DFT results

formula & case & theory & remark & workfunction [eV] \\
\hline
Hf2Te3S3 & sheet & GGA-PBEsol & doubtful & 4.66 \\
TaSnS4 & two-dimensional crystal, -1.2% biaxial strain in its plane & LDA & - & 5.60 \\
ordered ReS0.5Se1.5 & two-dimensional crystal, on the lattice of W2SSe3 & r²SCAN & doubtful & 4.42 \\
V2SSe3 & sheet, on the lattice of W2SSe3 & GGA-PBEsol & doubtful & 5.50 \\
RuOCl2 & two-dimensional crystal, +1% biaxial strain in its plane & GGA-PBE & - & 5.77 \\
VWS2Se2 & two-dimensional crystal & GGA-PBEsol & doubtful & 5.74 \\
Ge2SSe3 & sheet & GGA-PBEsol & - & 5.65 \\
TaMoSeTe3 & two-dimensional crystal & GGA-PBEsol & doubtful & 4.90 \\
CuAlPBr & two-dimensional crystal, +0.5% biaxial strain in its plane & GGA-PBE & doubtful & 4.47 \\
TaS2 & two-dimensional crystal, +0.75% biaxial strain in its plane & GGA-PBEsol & - & 5.97 \\
Zr2SSe2Te & two-dimensional crystal & WC & - & 5.12 \\
WReS4 & two-dimensional crystal & GGA-PBEsol & - & 4.38 \\
SnIn2Te4 & sheet, on the lattice of SnSc2Te4 & HSE06 & doubtful: this k-mesh is coarse for a metal & 5.24 \\
YCI & two-dimensional crystal & GGA-PBEsol & - & 4.50 \\
NbSnS2Se2 & two-dimensional crystal & LDA & doubtful & 5.49 \\
Ti3Se5S & two-dimensional crystal, +1.5% biaxial strain in its plane & GGA-PBE & - & 5.39 \\